DFT results

According to r2SCAN, Pd4Pt5 (Immm) has a calculated band gap in the presence of spin-orbit coupling of 0.00 eV.
According to r2SCAN+U, Cr$_{3}$O$_{8}$ (Pnnm) has a shortest Cr–O bond length of 1.55 Å.
At the r2SCAN level, Ra$_{3}$CdTa$_{2}$O$_{9}$ (P$\bar{3}$m1) shows an average Bader volume of Ra of 24.8 Å3, an average Bader volume of Cd of 13.5 Å3, an average Bader volume of Ta of 9.1 Å3 and an average Bader volume of O of 13.3 Å3.
According to r2SCAN+rVV10, ammonium sulphate (Pnma) has an electron effective mass of 0.52 m0.
At the HSE06 level, C30H22Fe2N4O4 (P-1) shows a calculated minimum vertical gap between the valence and conduction bands of 4.76 eV and a calculated band gap in the presence of spin-orbit coupling of 4.72 eV.
At the r2SCAN level, CaMg$_{14}$ZnO$_{16}$ (P4/mmm) shows an energy spacing of the two uppermost valence bands of 0.33 eV.
According to r2SCAN, V6CrGe (Amm2) has an absorption cross section per unit volume of a small sphere in water from 400 to 700 nm of 10 μm²/μm³ and an absorption cross section per unit volume of a small sphere in water from 700 to 1350 nm of 3.6 μm²/μm³.
At the r2SCAN+rVV10 level, AuTeSe (P3m1) shows a shortest Au–Se bond length of 2.71 Å and a shortest Au–Te bond length of 2.77 Å.
At the r2SCAN+rVV10 level, La$_{5}$GeSe$_{4}$ (I4/m) (remark: metallic, and in good metals electrons carry most of the heat) shows a Pugh ratio (K/G) of 1.84, a longitudinal sound velocity v$_{L}$ of 4.44 km/s, a transverse speed of sound of 2.49 km/s, an average elastic wave velocity v$_{m}$ of 2.77 km/s, a Θ$_{D}$ of 270 K and a lower limit of lattice thermal conductivity of 0.56 W/mK.
According to r2SCAN, AgGa$_{6}$Al (P$\bar{1}$) has a d$_{NN}$(Ga–Ga) of 2.57 Å, a shortest Ga–Al bond length of 2.59 Å and a shortest Ag–Ga bond length of 2.67 Å.
At the r2SCAN level, TlCd(NO2)3 (R3) shows an E$_{f}$ of -0.49 eV per atom.
At the r2SCAN+U level, Ni2FeTaO6 (R3) shows a Pugh ratio (K/G) of 2.39, a longitudinal sound velocity v$_{L}$ of 6.60 km/s, a transverse speed of sound of 3.42 km/s, an average elastic wave velocity v$_{m}$ of 3.83 km/s, a Θ$_{D}$ of 521 K and a lower limit of lattice thermal conductivity of 1.6 W/mK.
At the r2SCAN level, Zr8Si (I4/mmm) (remark: metallic, and in good metals electrons carry most of the heat) shows a Pugh ratio (K/G) of 2.71, a longitudinal sound velocity v$_{L}$ of 4.84 km/s, a transverse speed of sound of 2.41 km/s, an average elastic wave velocity v$_{m}$ of 2.70 km/s, a Θ$_{D}$ of 288 K and a lower limit of lattice thermal conductivity of 0.69 W/mK.
According to r2SCAN+rVV10, NaH2I3 (Cmc21) has an abs(C$_{Q}$) for H of 0.094 MHz and a highest zero-field quadrupole resonance frequency of the H nuclei of 0.071 MHz.
According to r2SCAN, Ni9Si4B2 (I-42m) has an average partial charge on nickel by Bader partitioning of -0.19 e, an average partial charge on silicon by Bader partitioning of 0.53 e and an average partial charge on boron by Bader partitioning of -0.22 e.
According to r2SCAN, SrAlSi$_{2}$ (P$\bar{3}$m1) has a per-atom electron population of the occupied Al(3p) states of 2.0, an occupied Al 3p band center relative to the Fermi level of -4.41 eV, a per-atom electron population of the occupied Si(3p) states of 3.3 and an occupied Si 3p band center relative to the Fermi level of -2.93 eV.